According to HSE06 on r2SCAN geometries, an In atom (bonded to 6 O; 3.90 Å from the defect) at interstitial H (charge +1; as a hydroxyl; nearest metals Zn at 2.5 Å, In at 2.5 Å, In at 2.8 Å, In at 2.9 Å and Ga at 2.9 Å) in a-In–Ga–Zn–O with cation ratio In:Ga:Zn = 3:1:2 (remark: such values missed their lab check, which had only other elements; a learned potential made the glass) has a C_Q(¹¹⁵In) of -139 MHz.
According to ωB97M-V/SMD//B3LYP-D4, the aqueous cleavage of the Si-O bond of Si(OH)3-OB(OH)3⁻ (a cluster model of borosilicate glass) by water (helped by NH3) (3 further explicit waters, etchant at 1 mol/L, associative path) (remark: this method missed its lab check; the change with temperature is unreliable) has a largest free energy barrier at 80 °C measured from the reactants or any preceding minimum of 77.1 kJ mol⁻¹ and a log10 of the pseudo-first-order Eyring rate constant per bond in s⁻¹ at 80 °C and 1 mol/L etchant of 1.5.
At the r2SCAN+rVV10 level, the reaction O-Co(iPr-amd)* + NH3 → O-Co(NH2)* + HiPr-amd (co-reactant's ligand exchange; following O-H* + Co(iPr-amd)2 → O-Co(iPr-amd)* + HiPr-amd; the grafted Co is bonded to one O and one OH of the surface; iPr-amd = N,N'-diisopropylacetamidinato) on α-cristobalite SiO2(101) terminated by 4.9 non-geminal single silanol groups per nm² (lateral cell area of 1.63 nm²) (remark: not checked against measurements; the reference surface isn't in its lowest form; the reference surface relaxed to a lower form) shows a pre-reaction adsorption energy, negative when bound of -1.02 eV, a reaction energy from separated reactants to separated products of 1.11 eV, a reaction energy at the most stable site found, from separated reactants to separated products of 0.82 eV, a reaction energy ΔE, separated reactants → adsorbed products (before desorption) of -0.56 eV and an energy cost of desorbing the gaseous product from the surface of 1.67 eV.
According to r2SCAN ΔSCF on r2SCAN+rVV10 geometries, an O atom (in AlClHO; bonded to H and Al; accepting an H bond from O) of the adsorbed product of the step O-AlCl2* + H2O → O-AlCl(OH)* + HCl (earlier: AlCl3 monomer binds at O-H and loses Cl as HCl) on hydroxyl-terminated hexagonal La2O3(0001) with a surface OH density of 10.0 nm⁻² (at a coverage of 0.83/nm²) (remark: its lab check passed, but had no case like this; one of several forms of this termination; the surface is metastable, as it has a lower form; the substrate's O line converged slowly; the product may have lower forms) has an initial-state component of the O 1s binding energy shift with respect to the substrate line of 1.18 eV.
According to transition-state theory on r2SCAN+rVV10, one Kr atom in a-TiSi2O6 (at one cell's bottleneck, in a ring of 2 Ti, 4 Si and 6 O atoms, centred 1.86 Å from the nearest atom of the undisturbed glass, closest contact Kr to O 2.73 Å) (remark: not checked against measurements; a learned potential made the glass; uncertain by an order of magnitude or more; a real film may be far more permeable) has a log₁₀[P/(mol m⁻¹ s⁻¹ Pa⁻¹)] (that cell, dilute gas, 25 °C) of -48.3, a log₁₀[P/(mol m⁻¹ s⁻¹ Pa⁻¹)] (that cell, dilute gas, 200 °C) of -35.8, a log₁₀[P/(mol m⁻¹ s⁻¹ Pa⁻¹)] (that cell, dilute gas, 400 °C) of -29.5 and a log₁₀[P/(mol m⁻¹ s⁻¹ Pa⁻¹)] (that cell, dilute gas, 900 °C) of -23.1.
According to detailed balance with unit sticking on RPBE//rev-vdW-DF2, Cu(acac)2 adsorbed on Al/Cu-terminated θ-CuAl2(101) (acac: acetylacetonate) (remark: the same calculation in rev-vdW-DF2 missed its lab check on binding energies; some starts fell apart, so it may be short-lived) has a log10 of the rate constant for desorption in s⁻¹ at 200 °C of -3.7, a log10 of the rate constant for desorption in s⁻¹ at 300 °C of 0.2 and a log10 of the rate constant for desorption in s⁻¹ at 400 °C of 2.9.
At the DFT (r2SCAN) level, an O atom (bonded to 1 In and 3 Zn; 2.91 Å from the defect) at interstitial H (charge -1; as H on metal; nearest metals Zn at 1.8 Å, In at 1.9 Å, In at 2.3 Å, Zn at 2.8 Å and Zn at 3.2 Å) in amorphous In-Zn oxide (In:Zn = 1:2) (remark: not checked against measurements; a learned potential made the glass; usually not the lowest form at this charge; includes a lasting rearrangement of the glass; without the cell's charged background, about 0.2 eV higher per unit of positive charge; with the core hole its sign may differ) shows an initial-state O 1s core-level binding energy shift relative to the O average in the defect-free film of 0.35 eV and a ΔEB(O 1s, initial state) with respect to the same site in the defect-free cell of 0.09 eV.
At the one-shot HSE06 on r2SCAN+rVV10 orbitals and geometries level, a free-standing ZrO2 slab (parent phase: polar orthorhombic Pca21, orientation: (011), cation layers: 8) (polar axis along c, clean surfaces) (remark: not checked against measurements; it may have no barrier to the lower form; only metastable; the k-mesh can miss a band edge) shows a χ (bulk CBM, P⁺ surface) of 0.48 eV and an EA (bulk band edge, negative polar face) of 2.19 eV.
At the DFT (r2SCAN) level, an O atom (bonded to 1 In and 2 Ga; 2.74 Å from the defect) at an O vacancy (charge 0; the missing O was bonded to 2 In, 1 Ga and 1 Zn; nearest metals Zn at 1.7 Å, In at 2.1 Å, In at 2.1 Å, Ga at 2.5 Å and In at 3.3 Å) in a-In–Ga–Zn–O with cation ratio In:Ga:Zn = 1:2:1 (remark: such values missed their lab check; a learned potential made the glass) shows a NQCC C_Q for ¹⁷O of 5.77 MHz and an asymmetry parameter η of the electric field gradient tensor of 0.47.
According to RPBE on rescaled r2SCAN geometries, the substitutional-interstitial Ti-H pair (Ti on the Al site) in aluminium (space group Fm-3m) (supercell size: 108 sites) (remark: not checked against measurements; only an order of magnitude, with no vibrational entropy) has a log₁₀ K_pair at 100 °C (dilute-limit equilibrium ratio of pair concentration to the product of isolated-solute concentrations, all per host atom) of 4.5 and a log₁₀ K_pair at 400 °C (dilute-limit equilibrium ratio of pair concentration to the product of isolated-solute concentrations, all per host atom) of 2.9.
At the rev-vdW-DF2 level, an ordered monolayer of the thiol C12H26S (R-SH → RS* + ½ H2, R = dodecyl) on clean RuAl(110) surface (coverage 5.32 molecules nm⁻², 2 per surface cell) (remark: this kind of calculation missed its lab check; r2SCAN+rVV10's magnetism here may be an artefact; such changes were mostly too negative) shows a work function change upon coating of -1.44 eV.
At the HSE06 on r2SCAN geometries level, an O atom (bonded to 2 Ga and 2 Zn at 1.88 to 2.12 Å) in amorphous Ga-Zn mixed oxide with a molar Ga-to-Zn ratio of 1:1 (defect-free, melt-quenched sample 4) (remark: such values missed their lab check; a learned potential made the glass) shows a NQCC C_Q for ¹⁷O of 3.72 MHz.
According to RPBE//r2SCAN+rVV10, the reaction AlMe2(OiPr) → AlMe(OiPr)* + Me* (dissociative adsorption) on clean TiN(100) (lateral cell area of 1.16 nm²) (remark: not checked against measurements) has a pre-reaction adsorption energy, negative when bound of -0.72 eV.
According to DFT-PBEsol, Zn substituting for Rh at the Σ3 (111)[1-10] symmetric tilt grain boundary in CsCl-type RhAl (one solute atom per 0.61 nm²) (remark: not checked against measurements; the fracture surfaces are metastable) has a Rice-Wang strengthening energy per solute atom (positive = strengthening, negative = embrittling), solute left at its as-cleaved site of -0.73 eV.
According to harmonic transition-state theory on rev-vdW-DF2, the elementary step Co(CO)4* → Co(CO)3* + CO* on CoAl(110) (Al/Co termination) precovered with 4.4 H per nm² (lateral cell area: 0.91 nm²) (remark: this method missed its lab check on clean surfaces' barriers; may be too fast, as any rise to the separated fragments isn't counted) has a log10 of the reactive sticking coefficient at 300 °C, neglecting site blocking by the layer of 0.0.
According to hybrid DFT (HSE06), the vacancy-Hf pair (v_Al–Hf_Al) in sapphire (aluminum(III) oxide) (q = +1, S = 3/2, approximately C1 symmetry) (remark: the ground state is unsure) has a sum of Al atomic spin populations of -0.05 electrons, a sum of Hf atomic spin populations of 0.00 electrons and a sum of O atomic spin populations of 3.05 electrons.
According to DFT (r2SCAN), an O atom (bonded to 1 In, 1 Ga and 2 Zn; 3.06 Å from the defect) at an O vacancy with one H 2.7 Å away (charge -1; as H on metal; the missing O was bonded to 1 In and 2 Zn; the metals nearest to the vacant site are Zn at 1.2 Å, Zn at 1.8 Å, In at 2.3 Å, Ga at 2.9 Å and Ga at 2.9 Å) in amorphous InGaZnO4 (remark: not checked against measurements; a learned potential made the glass; metals trap two of the electrons, and in HSE06 such forms are almost never as stable as charge +1; without the cell's charged background, about 0.2 eV higher per unit of positive charge; with the core hole its sign may differ) has an initial-state O 1s core-level binding energy shift relative to the O average in the defect-free film of 0.63 eV and a ΔEB(O 1s, initial state) with respect to the same site in the defect-free cell of 0.09 eV.
According to r2SCAN ΔSCF, an O atom (neighbours Ga at 1.81 Å (which has 4 O), Ga at 1.83 Å (5 O), Zn at 2.12 Å (5 O); 2.91 Å from the defect) at an O vacancy holding one H (charge +1; as H on metal; the missing O was bonded to 3 Ga; nearest metals Ga at 1.7 Å, Ga at 2.7 Å, Ga at 2.8 Å, Ga at 3.1 Å and Ga at 3.4 Å) in amorphous Ga-Zn mixed oxide with a molar Ga-to-Zn ratio of 5:1 (remark: not checked against measurements; a learned potential made the glass; without the cell's charged background, about 0.2 eV higher per unit of positive charge) has a core-electron binding energy shift ΔCEBE of O 1s from the O mean in the defect-free film of -0.44 eV.
At the r2SCAN on r2SCAN+rVV10 geometries level, a free-standing HfO2 slab (parent phase: polar orthorhombic Pca21, orientation: (010), cation layers: 6) (polarization along c, NH3 adsorbed on both sides, 2 per side per 26 Å² surface cell) (remark: not checked against measurements) shows an E_surf (mean of both faces, relative to the crystal and free NH3 at 0 K) of 0.51 J/m² and an energy measured from the monoclinic (P21/c) bulk and a reservoir of free NH3 at 0 K of 201.1 meV per cation.
According to rev-vdW-DF2//r2SCAN+rVV10, the reaction Al(CH3)3(g) → Al(CH3)2* + CH3* (dissociative adsorption; Al(CH3)2 goes to the Ge rest atom and CH3 to the Ge adatom) at an adatom and the nearest rest atom (bare Ge and bare Ge) on clean Ge(111)-2×2 adatom surface (lateral cell area of 1.66 nm²) (remark: not checked against measurements) has a pre-reaction adsorption energy, negative when bound of -0.80 eV and an energy of reaction, from isolated reactants to product of -0.90 eV.
At the r2SCAN+rVV10 level, the reaction Sb(CH3)3(g) → Sb(CH3)2* + CH3* (dissociative adsorption; Sb(CH3)2 goes to the As atom and CH3 to the Al atom) at two bonded surface atoms (bare Al and bare As) on bare (110) face of AlAs (lateral cell size 1.36 nm²) (remark: not checked against measurements) shows a reactant Ead (negative for exothermic adsorption) of -1.27 eV and a reaction energy ΔEr with respect to the isolated reactants of -1.65 eV.
At the r2SCAN ΔSCF level, a Zn atom (neighbours O at 1.94, 1.94, 1.97 and 1.99 Å; nearest metal Zn at 2.94 Å; 3.94 Å from the defect) at an O vacancy (charge +2; the missing O was bonded to 4 In; nearest metals In at 2.4 Å, In at 2.4 Å, In at 2.7 Å, In at 2.9 Å and Zn at 3.6 Å) in amorphous In-Zn oxide (In:Zn = 2:1) (remark: not checked against measurements; a learned potential made the glass; without the cell's charged background, about 0.2 eV higher per unit of positive charge) shows a core-electron binding energy shift ΔCEBE of Zn 2p from the Zn mean in the defect-free film of 0.09 eV.
According to ωB97M-V//ωB97X-D3(BJ), the gas-phase dissociative electron attachment e⁻ + Ti(MeCp)H3 → TiH3⁻ + MeCp (remark: not checked against measurements; unsure, as CCSD(T) disagrees) has a thermochemical reaction threshold ΔE(0 K) of 2.58 eV.
According to HSE06+D3(BJ), a W vacancy near the interface of amorphous Al2O3 on monolayer WSe2 (3.2 Å into the monolayer WSe2 from interface 2, at a site bonded to 6 Se, Fermi level at the VBM of monolayer WSe2, against bcc W) (remark: one site in one model; includes a wider rearrangement of the stack; the carrier is trapped on other atoms nearby; not converged with the cell's size; a hybrid's energy for a metal is a doubtful reference; not checked against measurements) has a defect formation energy in charge state -4 of 10.53 eV.